## rhombohedral Cu2MoBr6 (R-3), 2D form, 1 layer
HSE06+D3(BJ) results
remark: doubtful
electron affinity: 6.22 eV

## trigonal HfMoAs (P31m), Ge substitutional on As (9-fold site), 1 in 9
HSE results
remark: doubtful: it includes the strain energy of another functional's geometry
substitution energy: 0.83 eV

## monoclinic Sr3Au2Sn4 (C2/m)
GGA-PBEsol results
volume: 27.8 Å³ per atom

## tetragonal IrPdNi2Si2 (P4mm), neutral Pd-on-Si antisite (next to 1 Ir, 4 Ni and 4 Pd), 24-atom cell
r²SCAN results
mean outward shift of the defect site's first shell of neighbours: 0.117 Å
largest shift of a host atom: 0.258 Å

## orthorhombic ordered Hg0.5Zn0.5Te (Pna21), (010) slab, 8.9 Å film
HSE results
computed smallest direct gap: 2.101 eV

## Nb2CSe2, P substitutional on C in a sheet, 1 in 9
HSE results
remark: doubtful: the cells may differ in a second way, such as a distortion that only some of them made, so their differences needn't come from the stated change
work function: 5.03 eV

## monoclinic Sr2Au3Ag (Cm), (010) slab, 4.7 Å film
r²SCAN results
mean distance to the nearest neighbour: 2.921 Å
distance between the film's outermost nuclei: 2.950 Å
shortest distance between two atoms: 2.808 Å

## ZnGa8Al2 (Cmmm), Pb substituting for Al, 1 in 6
GGA-PBEsol results
remark: doubtful: the cells may differ in a second way, such as a distortion that only some of them made, so their differences needn't come from the stated change
substitution energy: 0.25 eV